A surface Ge atom (bonded to 3 Ge, and to Ga of the adsorbate; 0.2 Å below the adsorbate-free surface's top heavy atom) beside intact adsorbed GaMe3 on bare Ge(100) in the p(2×2) buckled-dimer reconstruction (coverage 0.78 × 10¹⁴ cm⁻²) was studied in PBEsol ΔSCF on r2SCAN+rVV10 geometries (remark: its lab check passed, but had no case like this; a 3p hole stands in for the 3d one; at best metastable, as a reacted form is lower), where its core-level Ge 3d5/2 binding energy (from the vacuum level of the adsorbate-free surface, calibrated to one measured line) equals 33.40 eV and its core-level Ge 3d5/2 binding-energy shift (relative to the substrate's own line) equals -0.42 eV.